Calculated properties

Q: What does r²SCAN give for hexagonal InHf3N2 (indium hafnium nitride) [P63/mmc, #194]?
A: The density of states at the Fermi level is 0.39 per eV per atom.

Q: What does r²SCAN give for cubic Co5PdS8 (cobalt palladium sulfide) [F-43m, #216]?
A: The nearest-neighbour bond length d(Co–S) is 2.23 Å and the nearest-neighbour bond length d(Pd–S) is 2.31 Å.

Task: estimate the r2SCAN+U shifted to the HSE06 gap result for monoclinic GaTiF5 (gallium titanium fluoride) [C2/c, #15].
Answer: calculated absorption onset relative to the band gap 0.19 eV, photon energy at which the direct absorption coefficient reaches 10 μm⁻¹ 3.35 eV, absorption coefficient at 589 nm from direct transitions 0.00 per μm and η_max of an ideal 0.5 μm thick solar cell (direct transitions only) 5.7 %

Task: estimate the r²SCAN result for Mo2Rh [I4/mmm].
Answer: imaginary part of the interband dielectric function at 3 eV 33 and imaginary part of the interband dielectric function at 5 eV 12

Q: What does r²SCAN give for monoclinic InGa3O6 (indium gallium oxide) [Cm, #8]?
A: The Ga 4p PDOS per atom integrated over occupied states is 0.7, the centroid of the occupied Ga 4p PDOS (E_VBM = 0) is -3.51 eV, the O 2p PDOS per atom integrated over occupied states is 4.9 and the centroid of the occupied O 2p PDOS (E_VBM = 0) is -2.38 eV.

Q: What does r²SCAN give for Nb2Cr3B4 [P21/c]?
A: The imaginary part of the interband dielectric function at 0.5 eV is 104, the imaginary part of the interband dielectric function at 0.75 eV is 64, the imaginary part of the interband dielectric function at 1 eV is 42, the imaginary part of the interband dielectric function at 1.25 eV is 32, the imaginary part of the interband dielectric function at 1.5 eV is 27 and the imaginary part of the interband dielectric function at 2 eV is 20.

Task: estimate the r²SCAN result for rhombohedral intermetallic Ta7Ir6 [R-3m, #166].
Answer: second-order elastic constant C11 503 GPa, second-order elastic constant C12 176 GPa, second-order elastic constant C13 173 GPa, second-order elastic constant C33 511 GPa, second-order elastic constant C44 101 GPa and second-order elastic constant C14 2.2 GPa

Q: What does r²SCAN give for monoclinic intermetallic BaCu2Zn2 [C2/c, #15]?
A: The second-order elastic constant C11 is 81.1 GPa, the second-order elastic constant C12 is 42.7 GPa, the second-order elastic constant C13 is 45.4 GPa, the second-order elastic constant C22 is 53.5 GPa, the second-order elastic constant C23 is 53.5 GPa and the second-order elastic constant C33 is 67.1 GPa.

Q: What does HSE06 give for Ac3CuGa2O9 [P-3m1]?
A: The calculated electronic band gap is 1.96 eV.

Task: estimate the r2SCAN+U shifted to the HSE06 gap result for Ba3CeFe2O8 [P-3m1].
Answer: photon energy at which the direct absorption coefficient reaches 1 μm⁻¹ 3.79 eV, calculated absorption onset relative to the band gap 0.31 eV, photon energy at which the direct absorption coefficient reaches 10 μm⁻¹ 4.25 eV, absorption coefficient at 589 nm from direct transitions 0.00 per μm and η_max of an ideal 0.5 μm thick solar cell (direct transitions only) 0.5 %

Task: estimate the r²SCAN result for monoclinic La3Al4Si2 (lanthanum aluminum silicide) [C2/m, #12].
Answer: volume per atom 23.9 Å^3/atom

Task: estimate the r2SCAN+rVV10 result for rhombohedral Ca2CdUS6 (calcium cadmium uranium sulfide) [R3, #146].
Answer: Cd 4d PDOS per atom integrated over occupied states 10, centroid of the occupied Cd 4d PDOS (E_VBM = 0) -7.40 eV, U 6d PDOS per atom integrated over occupied states 2.9, U 5f PDOS per atom integrated over occupied states 2.8, centroid of the occupied U 5f PDOS (E_VBM = 0) -0.93 eV and S 3p PDOS per atom integrated over occupied states 4.8